Within TASK on r²SCAN geometries, heavily doped Si (Fd-3m) with Cd substituting for 1.56% of the host atoms (7.7×10²⁰ cm⁻³) (periodic dopants in the neutral charge state, lattice vectors of the r2SCAN-relaxed undoped host, spin-orbit effects omitted) (remark: not checked against measurements; its carriers are neither clearly free nor bound; the valence band edge is ill-defined) is found to have a theoretical average minority-spin in-gap impurity band energy relative to the VBM of 0.28 eV, a theoretical E_min − EV for the minority-spin impurity band in the band gap of 0.10 eV, a theoretical top of the spin-down (minority) in-gap impurity band, referenced to the valence band top of 0.54 eV, a fractional occupancy of the in-gap impurity band in the minority-spin channel of 18 %, a Cd character of the minority-spin in-gap impurity band of 18 % and a fraction of the minority-spin in-gap impurity band localized on the nearest neighbors of Cd of 29 %.